Simulation summary

Task: estimate the ωB97M-V/SMD//B3LYP-D4 with no outer waters result for [Co(C7H6N2)(OH)(H2O)3]+ (solvent: water) (trigonal bipyramidal, quartet, ligand bound by 1 ring N, protonated at ring N; ligand, in any protonation state: benzimidazole).
Answer: intrinsic atomic orbital partial charge on cobalt 1.38 e, intrinsic atomic orbital charge on the benzimidazole ligand 0.14 e, average IAO charge per water ligand 0.08 e, hydroxide ligand IAO charge -0.76 e, IAO charge on the most positive H 0.439 e and Co spin population 2.75